Q: What does DFT-PBE give for ordered Hf0.4Zr0.2Ti0.4N in #139 (-0.75% biaxial strain in the (001) plane)?
A: The density of states N(E) averaged over approximately EF ± 0.2 eV is 0.383 states/eV per atom.

Q: What does rSCAN give for CuIn in #166?
A: The density of states N(E) averaged over approximately EF ± 0.2 eV is 0.348 states/eV per atom and the average vF is 12.55 10⁵ m/s.

Task: estimate the DFT (LDA) result for Cs2Mn3N2Se in #191 (remark: not the ground state).
Answer: density of states N(E) averaged over approximately EF ± 0.2 eV 0.600 states/eV per atom, spin polarisation in the vicinity of the Fermi level -58.61 % and maximum local spin moment 3.911 μ_B

Task: estimate the DFT (LDA) result for Ga3N2Sb in P3m1 (remark: doubtful).
Answer: density of states N(E) averaged over approximately EF ± 0.2 eV 0.222 states/eV per atom

Q: What does revTPSS give for ordered Si0.5Sn0.5 in #194?
A: The density of states N(E) averaged over approximately EF ± 0.2 eV is 0.504 states/eV per atom.

Q: What does rev-vdW-DF2 give for InBNP in #156?
A: The density of states N(E) averaged over approximately EF ± 0.2 eV is 0.357 states/eV per atom.

Q: What does DFT-PBEsol give for LaAsP2 in #12 (+3% biaxial strain in the (010) plane, other dimensions held)?
A: The density of states N(E) averaged over approximately EF ± 0.2 eV is 0.446 states/eV per atom, the strain energy Es is 20.95 meV/atom and the mean in-plane stress σ∥ (positive = tensile) is 5.084 GPa.

Task: estimate the WC result for VHfS2Se2 in P-3m1.
Answer: density of states N(E) averaged over approximately EF ± 0.2 eV 0.383 states/eV per atom, spin polarisation in the vicinity of the Fermi level 68.67 % and maximum local spin moment 1.304 μ_B